Simulation summary

Calculations on an O atom (bonded to 1 In, 1 Ga and 1 Zn; 3.41 Å from the defect) at interstitial H (charge -1; as a hydroxyl; nearest metals Ga at 2.4 Å, In at 2.5 Å, Zn at 2.6 Å, In at 2.7 Å and Zn at 2.7 Å) in amorphous InGaZnO4 quenched at 270 K/ps with LAK on r²SCAN geometries (remark: such values missed their lab check; a learned potential made the glass; it may ionize in a larger cell; metals trap two of the electrons, and in HSE06 such forms are almost never as stable as charge +1; includes a lasting rearrangement of the glass; the sign means little, as η is near 1) yield a nuclear quadrupole coupling constant C_Q of ¹⁷O of 3.21 MHz.